We ran BEEF-vdW on rescaled rev-vdW-DF2 geometries on a single Sc-for-Co substitution 0.2 Å under the mixed Al–Co termination of CoAl(110) (Sc relaxes off the site) (remark: the same calculation in rev-vdW-DF2 missed its lab check on pure metals) and found that its substitution energy (Sc taken from solid Sc, Co returned to ferromagnetic solid Co) is -0.10 eV and its segregation energy (from the like site 4.1 Å deep, negative if this site is favored) is -2.20 eV.
We ran rev-vdW-DF2 on a single B-for-Ti substitution 3.1 Å under the mixed Si–Ti termination of TiSi(210) (axes b < c < a, B relaxes off the site) (remark: this method missed its lab check on pure metals; metastable, as the impurity lies lower away from the site) and found that its substitution energy (B taken from gaseous BH3 minus 3/2 H2, Ti returned to solid Ti) is 3.31 eV and its segregation energy (from the like site 5.1 Å deep, negative if this site is favored) is 0.64 eV.
When the Al-terminated Al$_{3}$Ta(110) slab with one Pd atom substituted for Al in its uppermost atomic plane is calculated with r²SCAN+rVV10 on rescaled rev-vdW-DF2 geometries (remark: the same calculation in rev-vdW-DF2 missed its lab check on pure metals), the substitution energy (Pd taken from solid Pd, Al returned to solid Al) is -0.14 eV and the segregation energy (from the like site 5.3 Å deep, negative if this site is favored) is -0.02 eV.
When Bi-for-Ta substitution in amorphous Ru$_{37}$Ta$_{37}$N$_{26}$ (mean over sites) is calculated with r²SCAN (remark: not checked against measurements; a learned potential made the glass; only 2 sites gave a value), the substitution energy (against bulk Bi and bulk Ta) is 3.29 eV.
When Bi-for-Ti substitution in amorphous Ti$_{38}$B$_{25}$N$_{37}$ (mean over sites) is calculated with r²SCAN (remark: not checked against measurements; a learned potential made the glass), the substitution energy (against bulk Bi and bulk Ti) is 5.95 eV.
We ran BEEF-vdW on rescaled rev-vdW-DF2 geometries on Nb in place of one Si atom 1.4 Å below the Si-terminated MnP-type RhSi(011) surface (axes b < a < c) (remark: the same calculation in rev-vdW-DF2 missed its lab check on pure metals; a whole plane shifted sideways, so it may depend on the slab's size) and found that its substitution energy (Nb taken from solid Nb, Si returned to solid Si) is 2.10 eV.
When bromine replacing one silicon atom 0.5 Å beneath the C54-phase TiSi$_{2}$(131) surface terminated by silicon and titanium (axes a < b < c, Br relaxes off the site) is calculated with BEEF-vdW on rescaled rev-vdW-DF2 geometries (remark: the same calculation in rev-vdW-DF2 missed its lab check on pure metals; metastable, as the impurity lies lower away from the site), the substitution energy (Br taken from gaseous HBr minus ½ H2, Si returned to solid Si) is 0.16 eV and the segregation energy (from the like site 4.6 Å deep, negative if this site is favored) is -1.99 eV.
We ran BEEF-vdW on rescaled rev-vdW-DF2 geometries on Br on one top-plane N site of the N-terminated ε-TaN(10$\bar{1}$1) surface (Br relaxes off the site) (remark: the same calculation in rev-vdW-DF2 missed its lab check on pure metals) and found that its substitution energy (Br taken from gaseous HBr minus ½ H2, N returned to gaseous NH3 minus 3/2 H2) is -0.21 eV and its segregation energy (from the like site 4.8 Å deep, negative if this site is favored) is -7.86 eV.